DFT (r2SCAN) predicts that Y6CSe3S2 (space group C2/m) has a Fermi-level density of states of 0.33 per eV per atom.
r²SCAN+rVV10 gives gallium bismuth arsenide (Ga2BiAs) (space group I-42d) a Ga 4s projected DOS at the Fermi level (states/eV per Ga atom) of 0.00, a Ga 4p projected DOS at the Fermi level (states/eV per Ga atom) of 0.001, a Bi 6s projected DOS at the Fermi level (states/eV per Bi atom) of 0.00, a Bi 6p projected DOS at the Fermi level (states/eV per Bi atom) of 0.002, an As 4s projected DOS at the Fermi level (states/eV per As atom) of 0.00 and an As 4p projected DOS at the Fermi level (states/eV per As atom) of 0.002.
r²SCAN+rVV10 predicts that La5Ru2Te2 (space group Cmce) has a tellurium 5s occupation number per atom of 1.6, a tellurium 5s band centre (filled states only, Fermi level at zero) of -11.75 eV, a tellurium 5p occupation number per atom of 4.4 and a tellurium 5p band centre (filled states only, Fermi level at zero) of -3.52 eV.
DFT (r2SCAN) predicts that Sc3RuGa2Al3 (space group P-62m) has a bulk elastic modulus of 106 GPa.
DFT (r2SCAN) gives Ca3Ga3Ge2 (space group Cmcm) an unscreened free-carrier plasma energy ħω_p of 2.96 eV, a minimum unscreened plasma energy over polarizations of 1.74 eV, a lowest volume plasmon energy Ep of 13.20 eV, a solar absorptance of an opaque sample of 52 %, a visible transmittance T_vis at a film thickness of 10 nm of 24 % and a spectral width of the indefinite-permittivity range of 0.23 eV.
DFT (r2SCAN) gives Zr3Ag2Zn4 (space group P-3m1) a CIE 1976 lightness of 77, an a* of 2, a colour coordinate b* of 1 and a C* (CIELAB color) of 2.
DFT (r2SCAN) gives Tl3(HSeO4)(SeO4) (space group Cm) a thallium 6s occupation number per atom of 1.9, a mean energy of the filled thallium 6s states measured from the valence band edge of -2.23 eV, a thallium 6p occupation number per atom of 0.5, a mean energy of the filled thallium 6p states measured from the valence band edge of -3.07 eV, a hydrogen 1s occupation number per atom of 0.4 and a mean energy of the filled hydrogen 1s states measured from the valence band edge of -7.40 eV.
DFT (r2SCAN) predicts that YNiBN (space group P4/nmm) has an EFG tensor eigenvalue Vzz for Y of -2.92 ×10²¹ V/m², an EFG asymmetry parameter η at the Y site of 0.00, an EFG tensor eigenvalue Vzz for B of -1.43 ×10²¹ V/m², an EFG asymmetry parameter η at the B site of 0.00, a size of the B NMR quadrupolar coupling CQ of 1.40 MHz and a highest B NQR frequency of 0.700 MHz.
r²SCAN+U gives LiPbUCl6 (space group P-31c) a formation energy from the elements of -1.89 eV/atom.
DFT (r2SCAN) predicts that yttrium manganese carbide (YMn2C2) (space group Fddd) has an EFG tensor eigenvalue Vzz for Y of -7.32 ×10²¹ V/m², an EFG asymmetry parameter η at the Y site of 0.42, an EFG tensor eigenvalue Vzz for Mn of 2.92 ×10²¹ V/m², an EFG asymmetry parameter η at the Mn site of 0.59, a size of the Mn NMR quadrupolar coupling CQ of 23.3 MHz and a highest Mn NQR frequency of 6.61 MHz.
r²SCAN+U+rVV10 predicts that rubidium potassium titanium bromide (Rb2KTiBr6) (space group Pmmn) has a local magnetic moment on Ti of 0.88 μ_B.
DFT (r2SCAN) predicts that Cu2ZnTeO6 (space group C2/c) has a shear modulus of 33.5 GPa, a Young's modulus E of 92.8 GPa, a Poisson's ratio (μ) of 0.39, a crystallographic density Dx of 5.52 g/cm^3, a hydrostatic bulk modulus of 132 GPa and a universal anisotropy factor AU of 2.0.
DFT (r2SCAN) predicts that NaCaYH6 (space group P-6) has a conduction-band effective mass parallel to the ab plane of 1.6 m_e and an effective mass of electrons along the crystallographic c axis of 0.61 m_e.
r²SCAN+U+rVV10 predicts that CuOsBr6 (space group C2/m) has an average copper spin moment with its induced spin polarisation included of 1 μ_B and an average osmium spin moment with its induced spin polarisation included of 2 μ_B.
DFT (r2SCAN) gives Y5Pd4Cu (space group P4/mmm) a CIE 1976 lightness of 75, an a* of 6, a colour coordinate b* of 18 and a C* (CIELAB color) of 19.
DFT (r2SCAN) gives TiAl3 (space group P63/mmc) a formation energy from the elements of -0.35 eV/atom. Measurements on TiAl3 (I4/mmm) find a formation enthalpy of -142.26 kJ/mol (298 K).